Calculated properties

Formula & Symmetry & System & Functional & Remark & log₁₀ cv for 50% O trapping at 100 °C (cv in vacancies per host atom) & log₁₀ cv for 50% O trapping at 400 °C (cv in vacancies per host atom) & log₁₀ cv for 50% O trapping at 800 °C (cv in vacancies per host atom) \\
\hline
WN & Pm-3m & O trapped at a vacancy of N & r2SCAN meta-GGA & not checked against measurements; the lowest interstitial has a host atom off its site, which may take a high barrier to reach; in the undisturbed crystal it would dissolve less, bind to vacancies much more strongly and perhaps move faster & -41.6 & -22.9 & -14.3 \\